Simulation summary

Within PBE, a (110) surface slab of NiZn (approximately 8 Å thick) is found to have a cell parameter a of 3.280 Å, a lattice parameter b of 3.842 Å, an average nearest-neighbor distance of 2.489 Å and a vertical height h between the lowest and highest atoms of 5.954 Å.